KPb2InBr6 in R3, No. 146 / r²SCAN+rVV10 / electron effective mass 1.00 electron masses